DFT-HSE06 run on K2SiS3 [P-1] finished: computed band gap = 3.99 eV
DFT-HSE06 run on monoclinic Li24CrNb7O32 [Cm, monoclinic] finished: computed band gap = 2.71 eV
DFT-r2SCAN run on orthorhombic Mg15Hf48GeN16 [Fmm2, orthorhombic] finished: computed band gap = 0.00 eV
r²SCANh run on eulytine-type bismuth germanate finished: computed band gap = 4.97 eV [observed: band gap = 4.1 eV (eulytite, 298 K, approximate value)]